Simulation summary

At the DFT-HSE06 level, Nd2CoO4 (Fmmm) (remark: not the ground state) shows a highest spin magnetic moment among all atomic sites of 2.880 μ_B.
At the DFT-PBEsol level, GaAlN2 (P2/m) shows a ΔE relative to the Pm configuration of 2.818 meV/atom.
At the optB88-vdW level, Li2Au3Cl6 (C2/m) shows a calculated bandgap of 0.00 eV.
At the DFT (LDA) level, Mg2SSe (P-4m2) (+3.6% biaxial strain in the (001) plane) shows a V/N of 23.7 A^3/atom.